1. ordered MoS1.5Se0.5 [Cm]: LDA volume 18 Å³ per atom